First-principles data

With PBEsol ΔSCF on r²SCAN geometries, we obtain for Bi on Si's site next to S on Si's site in diamond cubic Si in Fd-3m (charge +1, atom: Bi with 3 Si at 2.63 Å and 1 S at 3.16 Å, part of the defect) (remark: such values missed their lab check, which had only other elements; one k-point can split like atoms by about 0.3 eV; the frozen core may make Bi's shifts too large) a Bi 4f core-level shift with respect to Bi_Si in the +1 charge state of -0.67 eV.